DFT results

When Al_La in hexagonal lanthanum oxide (P-3m1, no. 164) (charge +1, spin 1/2, about Cs symmetry, nucleus: La with 7 O at 2.35 to 2.77 Å, 4.98 Å from the atom with the most spin, mean of 2 alike) is calculated with HSE06 (remark: the isotropic part lacks core polarization), the principal ¹³⁹La hyperfine value (smallest in size) is 1.15 MHz, the principal ¹³⁹La hyperfine value (middle in size) is 1.28 MHz and the principal ¹³⁹La hyperfine value (largest in size) is 2.99 MHz.